r2SCAN meta-GGA predicts that a (110)-oriented surface of Au4NiY5 (P4/mmm) (7.5 Å film) has an E_vac − E_F of 3.27 eV.